Simulation summary

crystal & case & theory & remark & energy of the heaped or upright form less the flat-lying form [eV] \\
\hline
adsorbed Al3 cluster on an α-cristobalite SiO$_2$(101) slab with areal densities of 2.4 nm⁻² for OSi(CH3)3 and 2.4 nm⁻² for OH & non-reacted adsorption configuration & r2SCAN+rVV10 & this method missed its lab check; may include a change of the surface itself; an atom lies within the surface; rests on an intact structure that is metastable against reacting with the surface; the flat form isn't level & -0.36 \\
Mg_5 on fully CH$_3$-terminated Si(111) (one CH$_3$ on each top Si atom) & non-reacted adsorption configuration & r2SCAN+rVV10 & this method missed its lab check; a larger cell may hold a lower, longer shape; the flat form may be barely stable, or a saddle & -0.60 \\